DFT results

## CrLiTe2 (P-3m1)
HSE results
calculated least direct gap: 1.18 eV